r2SCAN gives Ba<sub>2</sub>MgF<sub>6</sub> (barium magnesium fluoride) in Fm-3m a ΔH<sub>f</sub> of -4.0 eV per atom.
r2SCAN+rVV10 gives Cs2AgScCl6 in Fm-3m a volumetric mass density of 3.75 g/cm³, a formation energy with respect to competing phases of -19 meV atom⁻¹ and an E<sub>coh</sub> per atom of 3.86 eV per atom.
PBE predicts that MnTa3O6 in Immm has a net spin moment of 0.0 μ_B/atom.
r2SCAN predicts that RbCu<sub>3</sub>PdO<sub>6</sub> (rubidium copper palladium oxide) in P-3m1 has a ΔH<sub>f</sub> of -0.8 eV per atom.
r2SCAN+rVV10 predicts that Br2 F2 Th1 in Cmcm has an incompressibility of 37 GPa.
r2SCAN+U predicts that CsGaO<sub>2</sub> (cesium gallium oxide) in I-42d has a ΔH<sub>f</sub> of -2.1 eV per atom.
r2SCAN predicts that Na<sub>2</sub>ZnTiO<sub>4</sub> (sodium zinc titanium oxide) in P2/c has a ΔH<sub>f</sub> of -2.4 eV per atom.
r2SCANh predicts that LiCuAl<sub>2</sub>Se<sub>4</sub> (lithium copper aluminum selenide) in I-4 has a calculated band gap E<sub>g</sub> of 3.0 eV.
PBE gives CsRbAu<sub>2</sub> intermetallic in P-62m a net spin moment of 0.0 μ_B/atom.
r2SCANh gives lead sulfide in Pm-3m a volumetric mass density of 8.28 g/cm³. When PbS (galena, Fm-3m) is measured, the density is 7.58 g/cm³ (specific gravity).
r2SCAN+rVV10 predicts that ZnCoO2 in P3m1 has an average volume per atom of 12 Å³/atom.
r2SCAN predicts that Fe<sub>4</sub>ZrN<sub>5</sub> (iron zirconium nitride) in I-4 (NM calculation) has a volumetric mass density of 6.26 g/cm³, an E<sub>coh</sub> per atom of 5.09 eV per atom and a density of states at the Fermi energy of 0.602 per eV per atom.